DFT results

According to optB88-vdW//rev-vdW-DF2, the formation of CHOH* and O* from HCOOH* on the Rh(211) slab with Cp preadsorbed at a surface density of 1.7 nm⁻² (cell cross-section 1.78 nm^2) (remark: the same calculation in rev-vdW-DF2 missed its lab check on clean surfaces' barriers; the barrier may be too high, as the path starts above the reactants' lowest state; the search may have missed a lower arrangement of the layer) has a transition-state energy relative to the adsorbed reactant of 1.16 eV and a reverse barrier height, E_b,rev, from products at infinite separation on the surface of 1.40 eV. According to RPBE//rev-vdW-DF2, the Ir(acac)(CO)2* → Ir(acac)(CO)* + CO* step on iridium (111) bearing 23.0 B per nm² (1.61 nm² cell, acac: acetylacetonate) (remark: the layer has a lower arrangement that the search missed; the barrier may be far too high, as the path may not begin at the reactant's lowest pose; the surface itself rearranges; the search may have missed a lower arrangement of the layer) has a transition-state energy relative to the adsorbed reactant of 0.29 eV and a transition-state energy referenced to the vapor-phase reactant of -0.29 eV. At the RPBE//rev-vdW-DF2 level, HCOOH* → CHOH* + O* on Ru(0001) with 0.6 p-cymene molecules per nm² preadsorbed (1.59 nm² cell, cymene: p-cymene) shows a transition-state energy relative to the adsorbed reactant of 0.78 eV.